First-principles data

InYSr$_2$Se$_5$ (Cmc2$_1$), lattice parameters set to Ba$_2$YInSe$_5$ values by DFT-LDA -> electron band mass 0.19 m0
PbZrSr$_2$O$_6$ (C2/m) by DFT (PBE) -> electron band mass 0.38 m0
baddeleyite-type TaNO, +1.5% strain applied along the [100] axis by DFT-LDA -> electron band mass 0.90 m0
Zn$_3$Cd$_4$BeTe$_8$ (Pm) by DFT-LDA -> electron band mass 0.09 m0
Al$_3$InSb$_4$ (Pm), P = 0.5 GPa by DFT (PBEsol) (remark: doubtful) -> electron band mass 0.16 m0
GaAlBaO$_3$H$_2$ (P-62c) by AM05 -> electron band mass 1.14 m0
MgPbO2 (P4mm) by vdW-DF-cx -> electron band mass 0.52 m0
rock-salt LiCl (Fm-3m), under biaxial strain of +1% in the (001) plane by WC -> electron band mass 0.46 m0